Simulation summary

clean AlN(10-10) surface, N atom (in C6H16NSi; bonded to 2 C and Si, and to Al of the surface) of reacted SiH3(NiPr2) (split into C6H16NSi (on Al and N) and H (on Al)), coverage 1.08 per nm² | r2SCAN on r2SCAN+rVV10 geometries (remark: other products may be lower) | ground-state Bader charge of N: -1.50 e | Bader charge of N with the core hole (hole charge included): -1.33 e | screening electrons gained by the adsorbate with the core hole (Bader count, which overstates charge transfer): 0.19